DFT results

Formula	Space group	Case	Functional	Remark	Ionization energy [eV]
Te2Se	C2	(100) surface plane, 7.2 Å film	LDA+SOC	-	4.90
SnCd2Te3	I4/mmm	(100) surface plane, 8.8 Å film	DFT (PBE)	-	4.78
r-BN	R3m	sheet, 4 layers	HSE06@PBE	doubtful	6.68
H2NiO2	P-3m1	isolated sheet, 1 layer	rev-vdW-DF2	-	2.56
Ge2BiSbTe5	Cm	(010) surface plane, 12.3 Å film	DFT (PBE)	-	4.69
chalcopyrite-type ZnSiP2	-	(110) surface plane, 3.8 Å film	DFT (PBEsol)	-	5.86
SnSb2Te4	-	neutral Te vacancy (6-fold site) in a sheet, 28-atom cell	HSE06 hybrid DFT	doubtful	4.46
PbSb2O6-type CaSb2O6	P-31m	(11-20) surface, 7.9 Å film	PBE+D4	-	7.07